Within r2SCAN, a Co_Si substitutional defect at the Σ5 (310)[001] symmetric tilt GB in CoSi2 (fluorite) (antisite on the Si sublattice, 0.2 Å from the boundary plane, areal density 1/0.89 nm⁻²) (remark: not checked against measurements) is found to have a segregation energy relative to a substitutional site in bulk CoSi2 (negative = favorable segregation) of -0.55 eV.